Computed values

Pt2Ga3 (space group P-3m1) by DFT (PBEsol) => c-axis resistivity–mean free path product 24.85 10⁻¹⁶ Ω m²
rhombohedral MoB2, +1.5% biaxial strain in the (0001) plane, other dimensions held by DFT (PBEsol) => c-axis resistivity–mean free path product 7.017 10⁻¹⁶ Ω m², strain-induced change in total energy 8.932 meV per atom, average of the two in-plane principal stresses (tension taken as positive) 10.15 GPa